Calculations on a Mg-for-Y substitution paired with an Y vacancy in C-type Y2O3 (at the global minimum of its migration energy profile) with r2SCAN meta-GGA (remark: the pair may not be bound; a rival form or path lies close; not checked against measurements) yield a lowest principal value of the elastic dipole (positive if it expands the crystal) (charge -4, Fermi level at the valence band top) of 5.1 eV, a middle principal value of the elastic dipole (positive if it expands the crystal) (charge -4, Fermi level at the valence band top) of 6.8 eV and a highest principal value of the elastic dipole (positive if it expands the crystal) (charge -4, Fermi level at the valence band top) of 15.7 eV.

With ωB97M-V/SMD//B3LYP-D4 with no outer waters and a literature proton hydration energy, we obtain for the loss of H⁺ from [Y(C6H5O2)(H2O)6]²⁺ with uptake of H2O, giving [Y(C6H4O2)(H2O)7]⁺ in aqueous solution (ligand, in any protonation state: catecholate) (remark: this method missed its lab check; the method's mean absolute error on like measurements is 4.1 log units) a pKa at 25 °C of 7.1 and a standard Gibbs energy of reaction at 25 °C of 40.3 kJ/mol.